formula; symmetry; theory; result
Y₂Ga₃Ge; Pmm2, #25; r²SCAN; "Ge 4s electron count per atom (filled states) 1.2; centroid of the occupied Ge 4s PDOS (EF = 0) -9.74 eV; Ge 4p electron count per atom (filled states) 3.0; centroid of the occupied Ge 4p PDOS (EF = 0) -3.65 eV"
Nb₃SeBr₃Cl₄; P3m1, #156; r²SCAN+SOC; "valence-band spin splitting Δv 0.00 meV; spin-orbit-induced spin splitting in the conduction band 0.00 meV"
Cu2O(PO4); Pnnm; r²SCAN; D_calc 4.12 g cm⁻³
CeAuSb; P6₃/mmc, #194; r²SCAN+rVV10; density of electronic states at εF 0.049 per eV per atom
RbKPbF6; P-31c; r²SCAN; electron effective mass m* 1.30 m0
Hf₃N₂; R3̄c, #167; r²SCAN; "interband ε2 at 3 eV 9.8; interband ε2 at 5 eV 6.5"
Zr₂VAl; P4/mmm, #123; r²SCAN; "plasma energy 3.23 eV; square root of the mean-square Fermi velocity 3.59 ×10⁵ m/s; ρλ 18.7 ×10⁻¹⁶ Ω m²; plasma frequency along the direction where it is lowest 2.59 eV; largest principal plasma frequency 3.51 eV; figure of merit ρλ along the optimal transport axis 16.0 ×10⁻¹⁶ Ω m²"
Hf₅NbC₆; C2/m, #12; r²SCAN; "elastic stiffness constant C11 529 GPa; elastic stiffness constant C12 120 GPa; elastic stiffness constant C13 125 GPa; elastic stiffness constant C22 529 GPa; elastic stiffness constant C23 126 GPa; elastic stiffness constant C33 522 GPa"
SnV(PO₄)₂; P2₁/m, #11; r²SCAN+U; "B/G ratio 1.15; longitudinal sound velocity vL 5.33 km/s; transverse wave speed cT 3.38 km/s; mean acoustic wave velocity 3.72 km/s; Debye temperature TD 484 K; minimum lattice thermal conductivity κ_min 1.3 W/mK"
Mg₆CdZnO₈; P4/mmm, #123; r²SCAN; "Vzz at the Cd nucleus 8.13 ×10²¹ V/m²; EFG asymmetry (Cd) 0.00; Vzz at the Zn nucleus -5.00 ×10²¹ V/m²; EFG asymmetry (Zn) 0.00; magnitude of e²qQ/h at the Zn site 14.8 MHz; highest-frequency Zn NQR line 4.43 MHz"
La₃Mg₃PtIn₂; P6̄2m, #189; r²SCAN; "real permittivity ε′ at 633 nm -0.87; imaginary part of the dielectric function at 633 nm 21"
Ca₂Mg₃Zn₃Ge₃; P6̄2m, #189; r²SCAN; "volume-normalized absorption cross section of a small nanosphere in water (400–700 nm) 8.4 μm²/μm³; volume-normalized absorption cross section of a small nanosphere in water (700–1350 nm) 5.3 μm²/μm³"